With HSE06 on r2SCAN geometries, we obtain for an O atom (neighbours Ga at 1.85 Å (which has 4 O), Ga at 1.85 Å (4 O), In at 2.26 Å (5 O); 2.37 Å from the defect) at an O vacancy (charge +2; the missing O was bonded to 2 Ga and 1 Zn; nearest metals Ga at 2.1 Å, Ga at 2.7 Å, Zn at 2.7 Å, Ga at 3.4 Å and Zn at 3.9 Å) in amorphous InGaZnO4 (cooled at 270 K/ps) (remark: such values missed their lab check; a learned potential made the glass) a quadrupole coupling C_Q of ¹⁷O of 5.98 MHz and a field-gradient asymmetry η of 0.43.